First-principles data

| crystal | symmetry | method | mixing energy relative to In₃PAs₂ and In₃PSb₂ in the Pmm2 structure [meV per atom] |
|---|---|---|---|
| In3PSbAs | Pmm2 | PBEsol | 2.389 |